Task: estimate the ωB97M-V//r2SCAN+rVV10 result for the reaction O-H* + Ru(acac)2(CO)2 → O-Ru(acac)(CO)2* + Hacac (Ru(acac)2(CO)2 = bis(acetylacetonato)dicarbonylruthenium) on amorphous Al₂O₃ surface with an OH density of 7.2 nm⁻² (2.22 nm² cell) (remark: not checked against measurements; one patch of a glass that a learned potential made; the slab has a lower form).
Answer: E(adsorbed products) − E(separated reactants) -0.63 eV, reaction energy including product desorption, relative to the separated reactants 1.02 eV and product desorption energy 1.65 eV

Task: estimate the r2SCAN+rVV10 result for the reaction HfCl4 → HfCl3* + Cl* at a full inhibitor layer of 3-hexyne (bound by hexyne → C6H9* + ½ H2; 3.2 per nm²) on distorted cubic TaN(100), bare (1.54 nm² cell) (remark: not checked against measurements; the ideal slab's distortion is peculiar to this cell; the inhibitors move aside, over an unknown barrier).
Answer: E(adsorbed products) − E(separated reactants) 0.29 eV

Task: estimate the rev-vdW-DF2//r2SCAN+rVV10 result for the reaction [C5H14NSi]* + Ta(NtBu)(NMe2)3 → NMe2* + [C5H14NSi]Ta(NtBu)(NMe2)2* (Ta(NtBu)(NMe2)3 = (tert-butylimido)tris(dimethylamido)tantalum) at a full inhibitor layer of (dimethylamino)trimethylsilane (bound by SiMe3(NMe2) → SiC5H14N* + ½ H2; 2.0 per nm²) on clean Mo(110) (1.54 nm² cell) (remark: not checked against measurements).
Answer: E(adsorbed products) − E(separated reactants) 0.27 eV

Q: What does rev-vdW-DF2//r2SCAN+rVV10 give for the reaction MoCl5 → MoCl4* + Cl* at a full inhibitor layer of octylphosphonic acid (bound by OctPO3H2 → PC8H18O3* + ½ H2; 5.4 per nm²), less one molecule per cell, on clean W(110) (1.48 nm² cell) (remark: not checked against measurements; includes a rearrangement of the surface; other bonds change too; the inhibitors move aside, over an unknown barrier; the reference layer relaxed to a lower form)?
A: The E(adsorbed products) − E(separated reactants) is -3.01 eV.

Q: What does ωB97M-V//r2SCAN+rVV10 give for the reaction Si-H* + HfCp(NMe2)3 → Si-NMe2* + HfH(C5H5)(NMe2)2 (HfCp(NMe2)3 = (cyclopentadienyl)tris(dimethylamido)hafnium) on (0001) surface of β-Si₃N₄ bearing 6.0 Si-H bonds and 6.0 NH groups per square nanometer (1.50 nm² cell) (remark: not checked against measurements)?
A: The E(adsorbed products) − E(separated reactants) is -0.93 eV, the reaction energy including product desorption, relative to the separated reactants is 0.06 eV and the product desorption energy is 0.98 eV.

Task: estimate the rev-vdW-DF2//r2SCAN+rVV10 result for the reaction Ru(tmm)(CO)3 → Ru(tmm)(CO)2* + CO* (Ru(tmm)(CO)3 = tricarbonyl(trimethylenemethane)ruthenium) at a full inhibitor layer of butyl(dimethylamino)dimethylsilane (bound by SiMe2(nBu)(NMe2) → SiC8H20N* + ½ H2; 1.9 per nm²) on clean Ru(0001) (1.57 nm² cell) (remark: not checked against measurements; the inhibitors move aside, over an unknown barrier).
Answer: E(adsorbed products) − E(separated reactants) -2.89 eV

Task: estimate the r2SCAN+rVV10 result for the reaction N-H* + Hf(OtBu)4 → N-Hf(OtBu)3* + tBuOH (Hf(OtBu)4 = tetrakis(tert-butoxo)hafnium) on TiN(111), with a full layer of NH in the places of the next N (1.47 nm² cell) (remark: not checked against measurements).
Answer: reaction energy including product desorption, relative to the separated reactants -0.70 eV

Task: estimate the rev-vdW-DF2//r2SCAN+rVV10 result for the reaction C6H6N* + H2O → aniline + OH* at a full inhibitor layer of aniline (bound by aniline + OH* → C6H6N* + H2O; 4.2 per nm²) on amorphous HfO₂ surface with an OH density of 6.7 nm⁻² (1.19 nm² cell) (remark: r2SCAN+rVV10 missed its lab check on layers' densities and losses; one patch of a glass that a learned potential made).
Answer: E(adsorbed products) − E(separated reactants) -0.60 eV, reaction energy including product desorption, relative to the separated reactants -0.23 eV and product desorption energy 0.37 eV

Task: estimate the HSE06-D3(BJ)//r2SCAN+rVV10 result for the reaction Ru(EtCp)* + H2 → RuH(EtCp)* + H* (with that H on an atom that held the fragment) on amorphous TiO2 with 4.1 OH per nm², carrying the product of O-H* + Ru(EtCp)(NC4H4) → O-Ru(EtCp)* + pyrrole (1.46 nm² cell) (remark: not checked against measurements; one patch of a glass that a learned potential made; the path runs on past a lower product).
Answer: E(adsorbed products) − E(separated reactants) 0.80 eV

Q: What does RPBE//r2SCAN+rVV10 give for the reaction Hf(OiPr)4 → Hf(OiPr)3* + OiPr* (Hf(OiPr)4 = tetraisopropoxohafnium) on clean Co(0001) (1.47 nm² cell) (remark: not checked against measurements)?
A: The reaction energy to the adsorbed products relative to the separated reactants (annealed surface) is 0.78 eV.

Q: What does rev-vdW-DF2//r2SCAN+rVV10 give for the reaction Si-H* + B2H6 → Si-B2H5* + H2 on dimerized (100) face of Si₀.₅Ge₀.₅ (2×1 reconstruction, every dimer atom singly H-terminated) (1.22 nm² cell) (remark: not checked against measurements; one random arrangement of the alloy)?
A: The E(adsorbed products) − E(separated reactants) is -0.10 eV, the reaction energy including product desorption, relative to the separated reactants is -0.05 eV and the product desorption energy is 0.05 eV.

Task: estimate the rev-vdW-DF2//r2SCAN+rVV10 result for the reaction MoO2(acac)* + H2 → MoHO2* + Hacac on amorphous MoO3 with 4.1 OH per nm² (a model of molybdenum's native oxide), carrying the product of O-H* + MoO2(acac)2 → O-MoO2(acac)* + Hacac (1.46 nm² cell) (remark: not checked against measurements; one patch of a glass that a learned potential made; the precursor's own reaction is doubtful).
Answer: reaction energy including product desorption, relative to the separated reactants 1.99 eV

Task: estimate the optB88-vdW//r2SCAN+rVV10 result for the reaction O-H* + Ru(PhEt)(Et-chd) → O-Ru(Et-chd)(PhEt·H)* (Ru(PhEt)(Et-chd) = (1-ethyl-1,4-cyclohexadiene)(ethylbenzene)ruthenium) on α-cristobalite SiO₂(101) surface with a single-silanol density of 4.9 nm⁻² (1.63 nm² cell) (remark: not checked against measurements).
Answer: reaction energy to the adsorbed products relative to the separated reactants (annealed surface) -0.55 eV

Q: What does ωB97M-V//r2SCAN+rVV10 give for the reaction O-H* + Hf(OtBu)4 → O-Hf(OtBu)3* + tBuOH (Hf(OtBu)4 = tetrakis(tert-butoxo)hafnium) on (0001) face of 4H-SiC with a single OH on every outermost silicon (1.80 nm² cell) (remark: not checked against measurements; on the hexagonally stacked one of this polytype's two terraces; the gaseous product is hardly bound there)?
A: The E(adsorbed products) − E(separated reactants) is -1.60 eV.

Q: What does optB88-vdW//r2SCAN+rVV10 give for the reaction Ru(EtCp)(NC4H4) → C11H12NRu* + H* (by C-H scission; Ru(EtCp)(NC4H4) = (ethylcyclopentadienyl)(pyrrolyl)ruthenium) on clean Pt(111) (1.07 nm² cell) (remark: not checked against measurements; its electronic state is in doubt)?
A: The reaction energy to the adsorbed products relative to the separated reactants (annealed surface) is -2.43 eV.

Task: estimate the r2SCAN+rVV10 result for the reaction Hf(NMe2)4 → C8H23HfN4* + H* (by C-H scission, on the surface's metal atoms; Hf(NMe2)4 = tetrakis(dimethylamido)hafnium) on bare tetragonal W₂N(001) (β-Mo₂N structure type) (1.46 nm² cell) (remark: not checked against measurements; its electronic state is in doubt; the slab has a lower form).
Answer: reaction energy to the adsorbed products relative to the separated reactants (annealed surface) -5.72 eV

Task: estimate the RPBE//r2SCAN+rVV10 result for the reaction Ru(PhEt)(Et-chd) → Ru(PhEt)* + Et-chd* (Ru(PhEt)(Et-chd) = (1-ethyl-1,4-cyclohexadiene)(ethylbenzene)ruthenium) on bare Cu(111) (1.48 nm² cell) (remark: not checked against measurements).
Answer: E(adsorbed products) − E(separated reactants) 0.83 eV

Task: estimate the HSE06-D3(BJ)//r2SCAN+rVV10 with a ωB97M-V cluster correction result for the reaction Si2H6 → SiH2(SiH3)* + H* on H-passivated Ge(100)-2×1 with each dimer atom bonded to one H (1.28 nm² cell) (remark: not checked against measurements).
Answer: E(adsorbed products) − E(separated reactants) -0.39 eV

Task: estimate the ωB97M-V//r2SCAN+rVV10 result for the reaction MoOF3* + H2 → MoHOF2* + HF on amorphous Ta₂O₅ with 4.7 OH nm⁻² after the reaction O-H* + MoOF₄ → O-MoOF₃* + HF (1.27 nm² cell) (remark: not checked against measurements; one patch of a glass that a learned potential made; the precursor's own reaction is doubtful; the slab has a lower form).
Answer: E(adsorbed products) − E(separated reactants) 1.13 eV, reaction energy including product desorption, relative to the separated reactants 1.32 eV and product desorption energy 0.19 eV